Calculated properties

| formula | space group | theory | Ge–Te nearest-neighbor distance [Å] | Cd–Te nearest-neighbor distance [Å] | Rb–Rb nearest-neighbor distance [Å] |
|---|---|---|---|---|---|
| Rb2CdGeTe4 | I-42m | r2SCAN+rVV10 | 2.62 | 2.87 | 3.64 |